DFT results

compound; case; functional; remark; result
amorphous HfO2 film surface with an areal OH density of 6.7/nm²; "reaction [C2F3O2]* + Hf(NMe2)4 → NMe2* + [C2F3O2]Hf(NMe2)3* (Hf(NMe2)4 = tetrakis(dimethylamido)hafnium) at a full inhibitor layer of CF3COOH (bound by CF3COOH + OH* → C2O2F3* + H2O; 4.2 per nm²), A = 1.19 nm², P = 10 Pa"; transition-state theory on r2SCAN+rVV10; "not checked against measurements; from a constrained structure, not a true saddle; one patch of a glass that a learned potential made; the constraint may raise the top; the top lies beyond the product, and no barrier on the way was located; with estimated vibrations"; log10 of the first-order pre-exponential factor for reaction of the adsorbed species in s⁻¹ at 250 °C 7.5
amorphous TiO2 film surface with an areal OH density of 4.1/nm²; "reaction O-[C4H12NSi]* + Ti(NMe2)4 → O-Ti(NMe2)3* + [C4H12NSi]NMe2* (Ti(NMe2)4 = tetrakis(dimethylamido)titanium) at a full inhibitor layer of bis(dimethylamino)dimethylsilane (bound by SiMe2(NMe2)2 + H* → SiC4H12N* + C2H7N; 2.0 per nm²), less one molecule per cell,, A = 1.46 nm², P = 10 Pa"; transition-state theory on r2SCAN+rVV10; "not checked against measurements; from a constrained structure, not a true saddle; one patch of a glass that a learned potential made; the true top may be higher; with estimated vibrations"; "log10 of the first-order pre-exponential factor for reaction of the adsorbed species in s⁻¹ at 250 °C 13.1; decadic logarithm of the rate coefficient in s⁻¹ for reaction out of the adsorbed state at 250 °C -5.8"
clean copper (111) surface; "reaction [C6H5S]* + Ru(tmm)(CO)3 → [C6H5S]Ru(tmm)(CO)2* + CO (Ru(tmm)(CO)3 = tricarbonyl(trimethylenemethane)ruthenium) at a full inhibitor layer of benzenethiol (bound by PhSH → C6H5S* + ½ H2; 5.4 per nm²), A = 1.48 nm², P = 10 Pa"; transition-state theory on r2SCAN+rVV10; "not checked against measurements; from a constrained structure, not a true saddle; with estimated vibrations"; "log10 of the first-order pre-exponential factor for reaction of the adsorbed species in s⁻¹ at 250 °C 13.0; decadic logarithm of the rate coefficient in s⁻¹ for reaction out of the adsorbed state at 250 °C -78.5"
bare W(110); "reaction HfCp2Cl2 → C10H9Cl2Hf* + H* (by C-H scission; HfCp2Cl2 = dichlorobis(cyclopentadienyl)hafnium) at a full inhibitor layer of acetic acid (bound by AcOH → C2H3O2* + ½ H2; 7.4 per nm²), 1.48 nm² cell, gas at 10 Pa"; transition-state theory on r2SCAN+rVV10; "not checked against measurements; from a constrained structure, not a true saddle; the inhibitors move aside, over an unknown barrier; with estimated vibrations"; "log10 of the first-order pre-exponential factor for reaction of the adsorbed species in s⁻¹ at 250 °C 12.0; decadic logarithm of the rate coefficient in s⁻¹ for reaction out of the adsorbed state at 250 °C -46.4"
amorphous SiO2 film surface with an areal OH density of 4.1/nm²; "reaction O-H* + MoF6 → O-MoF5* + HF at a full inhibitor layer of acetic acid (bound by AcOH + OH* → C2H3O2* + H2O; 3.4 per nm²), less one molecule per cell,, A = 1.45 nm², P = 10 Pa"; transition-state theory on r2SCAN+rVV10; "not checked against measurements; one patch of a glass that a learned potential made; the slab has a lower form; with estimated vibrations"; "log10 of the first-order pre-exponential factor for reaction of the adsorbed species in s⁻¹ at 400 °C 13.2; decadic logarithm of the rate coefficient in s⁻¹ for reaction out of the adsorbed state at 400 °C 7.3"
amorphous Si3N4 surface with 4.3 NH2 nm⁻² and 4.3 NH nm⁻²; "reaction N-[C2H6ClSi]* + MoCl5 → N-MoCl4* + [C2H6ClSi]Cl at a full inhibitor layer of dichlorodimethylsilane (bound by SiMe2Cl2 + H* → SiC2H6Cl* + HCl; 2.6 per nm²), less one molecule per cell,, A = 1.16 nm², P = 10 Pa"; transition-state theory on r2SCAN+rVV10; "not checked against measurements; a structure isn't fully relaxed; from a constrained structure, not a true saddle; its edge-sharing tetrahedra may be unusually reactive; one patch of a glass that a learned potential made; the slab has a lower form; with estimated vibrations"; "log10 of the first-order pre-exponential factor for reaction of the adsorbed species in s⁻¹ at 400 °C 13.2; decadic logarithm of the rate coefficient in s⁻¹ for reaction out of the adsorbed state at 400 °C -20.3"
Cu2O(100) with 5.6×10¹⁴ cm⁻² bridging OH (copper native oxide model); "reaction O-H* + Hf(NMe2)4 → O-Hf(NMe2)3* + HNMe2 (Hf(NMe2)4 = tetrakis(dimethylamido)hafnium) at a full inhibitor layer of butylphosphonic acid (bound by BuPO3H2 + OH* → PC4H10O3* + H2O; 5.6 per nm²), less one molecule per cell,, A = 1.43 nm², P = 10 Pa"; transition-state theory on r2SCAN+rVV10; "not checked against measurements; a surface atom is drawn up, over an unknown barrier; from a constrained structure, not a true saddle; the reference layer relaxed to a lower form; with estimated vibrations"; "log10 of the first-order pre-exponential factor for reaction of the adsorbed species in s⁻¹ at 250 °C 9.9; decadic logarithm of the rate coefficient in s⁻¹ for reaction out of the adsorbed state at 250 °C -52.6"
amorphous WO3 with 4.1 OH per nm² (a model of tungsten's native oxide); reaction O-H* + MoO2Br2 → O-MoOBr2(OH)*, 1.46 nm² cell, gas at 10 Pa; transition-state theory on r2SCAN+rVV10; "this method missed its lab check on sticking probabilities; a lower path may exist; one patch of a glass that a learned potential made; with estimated vibrations"; "log10 of the first-order pre-exponential factor for reaction of the adsorbed species in s⁻¹ at 250 °C 12.1; decadic logarithm of the rate coefficient in s⁻¹ for reaction out of the adsorbed state at 250 °C 8.2"
amorphous Al2O3 film surface with an areal OH density of 7.2/nm²; "reaction O-[C6H15Si]* + MoO2Cl2 → O-MoOCl2(O[C6H15Si])* at a full inhibitor layer of butyl(dimethylamino)dimethylsilane (bound by SiMe2(nBu)(NMe2) + H* → SiC6H15* + C2H7N; 2.7 per nm²), less one molecule per cell,, A = 1.11 nm², P = 10 Pa"; transition-state theory on r2SCAN+rVV10; "not checked against measurements; an unconfirmed saddle; one patch of a glass that a learned potential made; the reference layer relaxed to a lower form; the slab has a lower form; with estimated vibrations"; "log10 of the first-order pre-exponential factor for reaction of the adsorbed species in s⁻¹ at 400 °C 13.2; decadic logarithm of the rate coefficient in s⁻¹ for reaction out of the adsorbed state at 400 °C 3.7"
clean ruthenium (0001) surface; "reaction Ta(NMe2)5 → Ta(NMe2)4* + NMe2* (Ta(NMe2)5 = pentakis(dimethylamido)tantalum) at a full inhibitor layer of bis(dimethylamino)dimethylsilane (bound by SiMe2(NMe2)2 → SiC6H17N2* + ½ H2; 1.9 per nm²), A = 1.57 nm², P = 10 Pa"; transition-state theory on r2SCAN+rVV10; "not checked against measurements; an unconfirmed saddle; the inhibitors move aside, over an unknown barrier; with estimated vibrations"; "log10 of the first-order pre-exponential factor for reaction of the adsorbed species in s⁻¹ at 250 °C 9.0; decadic logarithm of the rate coefficient in s⁻¹ for reaction out of the adsorbed state at 250 °C -13.9"
pristine (100) surface of TiN; "reaction Mo(PhEt)2 → Mo(PhEt)* + PhEt* (Mo(PhEt)2 = bis(ethylbenzene)molybdenum) at a full inhibitor layer of pyridine (bound by pyridine → C5H4N* + ½ H2; 4.5 per nm²), less one molecule per cell,, A = 1.78 nm², P = 10 Pa"; transition-state theory on r2SCAN+rVV10; "not checked against measurements; from a constrained structure, not a true saddle; with estimated vibrations"; "log10 of the first-order pre-exponential factor for reaction of the adsorbed species in s⁻¹ at 250 °C 12.8; decadic logarithm of the rate coefficient in s⁻¹ for reaction out of the adsorbed state at 250 °C -36.9"
amorphous Ta2O5 film surface with an areal OH density of 4.7/nm²; "reaction O-H* + Hf(NMe2)4 → O-Hf(NMe2)3* + HNMe2 (Hf(NMe2)4 = tetrakis(dimethylamido)hafnium) at a full inhibitor layer of (dimethylamino)trimethylsilane (bound by SiMe3(NMe2) + H* → SiC3H9* + C2H7N; 3.9 per nm²), A = 1.27 nm², P = 10 Pa"; transition-state theory on r2SCAN+rVV10; "not checked against measurements; from a constrained structure, not a true saddle; one patch of a glass that a learned potential made; the slab has a lower form; with estimated vibrations"; "log10 of the first-order pre-exponential factor for reaction of the adsorbed species in s⁻¹ at 250 °C 8.5; decadic logarithm of the rate coefficient in s⁻¹ for reaction out of the adsorbed state at 250 °C -43.6"